| crystal | symmetry | theory | result |
|---|---|---|---|
| Cs$_{2}$NaYbCl$_{6}$ | Fm-3m | r2SCAN+rVV10 | mean Cs Bader volume 37.9 Å3; mean Na Bader volume 8.6 Å3; mean Yb Bader volume 13.4 Å3; mean Cl Bader volume 32.9 Å3 |
| NiRh2Pt6 | C2/m | r²SCAN | mean Ni Bader volume 10.3 Å3; mean Rh Bader volume 13.8 Å3; mean Pt Bader volume 15.7 Å3 |
| Ce$_{2}$H$_{2}$TeSe | P-3m1 | r²SCAN | mean Ce Bader volume 20.2 Å3; mean H Bader volume 8.6 Å3; mean Te Bader volume 36.1 Å3; mean Se Bader volume 30.0 Å3 |
| EuY3V4O16 | C222 | r²SCAN | mean Eu Bader volume 14.3 Å3; mean Y Bader volume 12.0 Å3; mean V Bader volume 7.4 Å3; mean O Bader volume 15.2 Å3 |
| AcIr$_{3}$Ge$_{2}$ | P6/mmm | r²SCAN | mean Ac Bader volume 22.3 Å3; mean Ir Bader volume 20.2 Å3; mean Ge Bader volume 13.1 Å3 |
| La3Ru2Ga9 | Immm | r²SCAN | mean La Bader volume 21.5 Å3; mean Ru Bader volume 20.0 Å3; mean Ga Bader volume 18.3 Å3 |
| VNi$_{9}$Ga$_{2}$ | P4/mmm | r²SCAN | mean V Bader volume 9.0 Å3; mean Ni Bader volume 11.2 Å3; mean Ga Bader volume 11.0 Å3 |
| Mo2AlAgO8 | #15 | r²SCAN | mean Ag Bader volume 19.1 Å3; mean Al Bader volume 3.2 Å3; mean Mo Bader volume 10.8 Å3; mean O Bader volume 15.5 Å3 |
| C$_{2}$H$_{6}$N$_{2}$O | P2$_{1}$2$_{1}$2$_{1}$ | r2SCAN+rVV10 | mean C Bader volume 7.9 Å3; mean H Bader volume 4.4 Å3; mean O Bader volume 15.8 Å3; mean N Bader volume 15.1 Å3 |
| Ni$_{3}$Bi$_{2}$ | P-3m1 | r2SCAN+rVV10 | mean Ni Bader volume 12.5 Å3; mean Bi Bader volume 28.7 Å3 |
| BaYGaS$_{4}$ | P2$_{1}$/m | r2SCAN+rVV10 | mean Ba Bader volume 26.7 Å3; mean Y Bader volume 15.0 Å3; mean Ga Bader volume 11.3 Å3; mean S Bader volume 29.6 Å3 |
| YFeW$_{2}$O$_{8}$ | P-1 | r2SCAN+U | mean Y Bader volume 12.1 Å3; mean Fe Bader volume 10.3 Å3; mean W Bader volume 9.4 Å3; mean O Bader volume 12.9 Å3 |
| CsNH2SO3 | Pnma | r²SCAN | mean Cs Bader volume 36.2 Å3; mean N Bader volume 16.6 Å3; mean H Bader volume 3.1 Å3; mean S Bader volume 4.1 Å3; mean O Bader volume 18.7 Å3 |
| Ta$_{3}$W$_{6}$Mo | P2$_{1}$/m | r²SCAN | mean Ta Bader volume 14.4 Å3; mean W Bader volume 17.6 Å3; mean Mo Bader volume 15.2 Å3 |
| BaZn$_{2}$Sb$_{2}$ | Pnma | r2SCAN+rVV10 | mean Ba Bader volume 28.5 Å3; mean Zn Bader volume 17.9 Å3; mean Sb Bader volume 36.3 Å3 |
| Ba4Ag4Si2Te9 | Pbam | r2SCAN+rVV10 | mean Ag Bader volume 20.9 Å3; mean Ba Bader volume 28.7 Å3; mean Si Bader volume 16.0 Å3; mean Te Bader volume 41.3 Å3 |
| MgPt$_{4}$Ga$_{2}$Al | R-3m | r²SCAN | mean Mg Bader volume 5.3 Å3; mean Pt Bader volume 21.8 Å3; mean Ga Bader volume 11.8 Å3; mean Al Bader volume 4.5 Å3 |
| Ti$_{8}$VGa$_{2}$ | Immm | r²SCAN | mean Ti Bader volume 14.2 Å3; mean V Bader volume 20.3 Å3; mean Ga Bader volume 24.2 Å3 |
| Mo2Ru5SiB2 | P4/mbm | r²SCAN | mean Mo Bader volume 13.1 Å3; mean Ru Bader volume 14.3 Å3; mean Si Bader volume 9.7 Å3; mean B Bader volume 6.8 Å3 |
| HfTa4Fe5 | P4/mmm | r²SCAN | mean Hf Bader volume 13.9 Å3; mean Ta Bader volume 14.7 Å3; mean Fe Bader volume 14.6 Å3 |
| La$_{2}$PdPt$_{4}$Al$_{3}$ | P-4m2 | r²SCAN | mean La Bader volume 20.7 Å3; mean Pd Bader volume 19.9 Å3; mean Pt Bader volume 27.4 Å3; mean Al Bader volume 7.8 Å3 |
| KLiBaF$_{4}$ | Cmcm | r²SCAN | mean K Bader volume 18.0 Å3; mean Li Bader volume 2.9 Å3; mean Ba Bader volume 23.2 Å3; mean F Bader volume 15.1 Å3 |
| Li$_{2}$BaPtCl$_{8}$ | P-1 | r2SCAN+rVV10 | mean Li Bader volume 3.8 Å3; mean Ba Bader volume 28.4 Å3; mean Pt Bader volume 14.2 Å3; mean Cl Bader volume 29.5 Å3 |
| PrMo$_{2}$SbO$_{9}$ | C2/c | r²SCAN | mean Pr Bader volume 16.8 Å3; mean Mo Bader volume 11.1 Å3; mean Sb Bader volume 23.1 Å3; mean O Bader volume 17.0 Å3 |
| C$_{8}$H$_{24}$Cl$_{4}$N$_{2}$Pb | Cmc2$_{1}$ | r2SCAN+rVV10 | mean N Bader volume 12.5 Å3; mean H Bader volume 6.2 Å3; mean Pb Bader volume 24.1 Å3; mean C Bader volume 9.0 Å3; mean Cl Bader volume 34.3 Å3 |
| C12H10Cu2N4O8 | P21/c | r2SCAN+rVV10 | mean Cu Bader volume 10.0 Å3; mean C Bader volume 7.7 Å3; mean O Bader volume 15.9 Å3; mean N Bader volume 12.4 Å3; mean H Bader volume 5.7 Å3 |
| SrN$_{2}$ (strontium diazenide) | I4/mmm | r²SCAN | mean Sr Bader volume 16.9 Å3; mean N Bader volume 14.7 Å3 |
| AgHg$_{2}$I | R3m | r2SCAN+rVV10 | mean Ag Bader volume 23.3 Å3; mean Hg Bader volume 33.9 Å3; mean I Bader volume 43.8 Å3 |
| Hf$_{3}$ZrAu$_{2}$ | P4mm | r²SCAN | mean Hf Bader volume 17.6 Å3; mean Zr Bader volume 17.3 Å3; mean Au Bader volume 25.0 Å3 |
| RaZrSi$_{3}$O$_{9}$ | P-6c2 | r²SCAN | mean Ra Bader volume 30.4 Å3; mean Zr Bader volume 9.9 Å3; mean Si Bader volume 2.8 Å3; mean O Bader volume 16.9 Å3 |
| TiTaGeC | P-6m2 | r²SCAN | mean Ti Bader volume 9.3 Å3; mean Ta Bader volume 13.1 Å3; mean Ge Bader volume 20.3 Å3; mean C Bader volume 12.1 Å3 |
| Y$_{4}$RuPt$_{3}$ | P4/mmm | r²SCAN | mean Y Bader volume 14.3 Å3; mean Ru Bader volume 25.7 Å3; mean Pt Bader volume 27.4 Å3 |